First-principles data

DFT (r2SCAN) run on a-InGaZnO4, O atom (bonded to 1 In and 2 Ga; 2.76 Å from the defect) at interstitial H (charge -1; as H on metal; nearest metals Zn at 1.7 Å, In at 1.8 Å, Ga at 2.9 Å, Zn at 3.0 Å and In at 3.2 Å) (remark: not checked against measurements; a learned potential made the glass; usually not the lowest form at this charge; includes a lasting rearrangement of the glass; without the cell's charged background, about 0.2 eV higher per unit of positive charge; with the core hole its sign may differ) finished: initial-state ΔBE(O 1s) vs. the O mean in the defect-free film = -0.40 eV, initial-state O 1s core-level binding energy shift relative to the same atom in the defect-free structure = -0.34 eV